First-principles data

Within LAK on r2SCAN geometries, an H atom (neighbours Ga at 1.58 Å (which has 3 O), In at 2.16 Å (4 O); nearest O at 2.46 and 2.58 Å) at an O vacancy with one H 3.0 Å away (charge 0; as H on metal; the missing O was bonded to 3 Ga; the metals nearest to the vacant site are Ga at 1.6 Å, Ga at 1.8 Å, Ga at 2.2 Å, Ga at 3.5 Å and Ga at 3.5 Å) in a-In-Ga-O (cation ratio In:Ga = 1:5) (remark: a learned potential made the glass; this form is never the stable one in HSE06) is found to have a s-projected atomic spin population (PAW sphere) of 0.001 electrons.
B1 MgO in which 1 Mg atoms are replaced by Al and 1 more by Li, in 16 formula units (most stable of the configurations tested, unstressed I4/mmm structure) was studied in PBEsol (remark: not checked against measurements), where its lowest zone-center optical phonon frequency of the 32-atom cell without LO-TO splitting equals 214 cm⁻¹ and its highest optic-mode wavenumber at the Brillouin-zone centre (cell of 32 atoms, LO–TO splitting omitted) equals 619 cm⁻¹.
Ta at the coincidence interface of Mo(001) with TiN(001) (substituting for Mo 1.2 Å from the interface plane, one solute atom per 0.79 nm², matched at 8:9 surface cells, rotated by 45°, TiN strained by -0.7% and -0.7%) was studied in r²SCAN (remark: not checked against measurements; an idealized interface, with no sites tried inside the TiN), where its impurity segregation energy with respect to the substitutional position in bulk Mo (negative = attractive) equals 0.10 eV.
Within r²SCAN, an In atom (neighbours O at 2.14, 2.14, 2.15, 2.20, 2.29 and 2.31 Å; nearest metal Zn at 2.98 Å; 2.65 Å from the defect) at interstitial H (charge +1; as a hydroxyl; nearest metals Zn at 2.4 Å, In at 2.5 Å, In at 2.6 Å, In at 2.7 Å and Zn at 2.8 Å) in a-In-Zn-O (cation ratio In:Zn = 2:1) (remark: not checked against measurements; a learned potential made the glass; without the cell's charged background, about 0.2 eV higher per unit of positive charge; with the core hole its sign may differ) is found to have a ΔE$_B$(In 1s, initial state) with respect to the pristine-film In average of 0.10 eV and a change in the atom's initial-state In 1s binding energy on introducing the defect of 0.37 eV.